RPBE//rev-vdW-DF2 run on decomposition of surface-bound HCOOH to surface-bound CHOH and O on Mo(110) already carrying 6.2 O adatoms per nm², slab cell with a surface area of 1.12 nm² (remark: the barrier may be too high, as the path starts above the reactants' lowest state) finished: activation energy from the adsorbed reactant = 0.36 eV
HISS run on alpha-alumina, substitutional technetium on the aluminum site, total spin moment of 2 μB in the 0 charge state and 1 μB in the -1 charge state (remark: such barriers missed their lab check, and real ones can be far lower) finished: Eb,n (classical, CC diagram, q = 0 before capture) = 1.14 eV, electron capture barrier from Marcus theory (initial charge state 0) = 1.10 eV
HSE run on rutile TiO2 (P42/mnm), Pt on Ti's site, charge +1, spin 1/2, about C1 symmetry, nucleus: O with 2 Ti at 1.94 to 2.02 Å and 1 Pt at 1.97 Å, 2.76 Å from the atom with the most spin finished: a_iso(¹⁷O) = 0.06 MHz, anisotropic part b of the ¹⁷O hyperfine interaction (A∥ = a_iso + 2b) = -3.49 MHz, ¹⁷O quadrupole coupling constant = -6.99 MHz, quadrupole asymmetry parameter = 0.36, integrated spin magnetization in the atom's Voronoi volume = 0.018 electrons, p-projected spin magnetization within the atom's PAW sphere = 0.014 electrons
GGA-PBEsol run on Rh (Fm-3m), Bi on Rh's site at the 1/2⟨110⟩ edge dislocation, Burgers vector 1/2⟨110⟩, line along ⟨112⟩, glide plane (111), one defect per 9.3 Å of line finished: distance between Bi and its closest neighboring atom at the core = 2.65 Å, Löwdin Q(Bi), core site = 0.06 e, core-centre distance of the minimum-energy site = 3.0 Å, excess Voronoi cell volume at its preferred segregation site in the solute-free core = 6.7 %
r2SCAN+rVV10 run on hydroxylated m-HfO2(-111) slab with 2.3 singly coordinated and 2.3 bridge-bonded OH groups per nm² of surface, surface Hf atom (bonded to 7 O; 1.8 Å below the adsorbate-free surface's top heavy atom) beside intact adsorbed NbCl5, adsorbate coverage of 0.76 per nm² (remark: a bond of the surface opens) finished: shortest Hf-O bond distance = 2.05 Å, longest Hf–O bond length = 2.26 Å
LAK on r2SCAN geometries run on In-Ga-Zn oxide (amorphous, 5:1:3 metal atomic ratio), In atom (bonded to 5 O; 2.44 Å from the defect) at interstitial H (charge +1; as a hydroxyl; nearest metals Zn at 2.4 Å, Ga at 2.4 Å, In at 2.4 Å, In at 2.5 Å and Zn at 2.6 Å) (remark: such values missed their lab check, which had only other elements; a learned potential made the glass) finished: ¹¹⁵In C_Q = -332 MHz
DD-RSH-CAM run on alpha-TeO2 (P41212), Se on O's site (remark: not converged with the cell's size; the host's gap may be too wide) finished: charge-state transition level (2+/4+) referenced to the VBM = 1.57 eV, charge-state transition level (2+/4+) under the CBM = 3.40 eV
HSE run on 2H-aluminum nitride, lithium–titanium complex (Li_{Al}–Ti_{Al}), charge -2, spin 1/2, about Cs symmetry, nucleus: N with 2 Al at 1.82 Å, 1 Ti at 1.86 Å and 1 Li at 2.08 Å, 1.86 Å from the atom with the most spin finished: p-projected spin magnetization within the atom's PAW sphere = -0.023 electrons